compound	case	functional	remark	vibrational wavenumber of S in the frozen host (lower of two modes normal to the path) [cm-1]	vibrational wavenumber of S in the frozen host (upper of two modes normal to the path) [cm-1]
saddle-point configuration for an inward S hop at the Si-terminated TaSi2(10-12) surface	1.0 S atoms/nm², between its most stable site up to 2.15 Å deep and that 2.15 to 4.3 Å deep	rev-vdW-DF2	the saddle leads to a state with a displaced host atom	310	471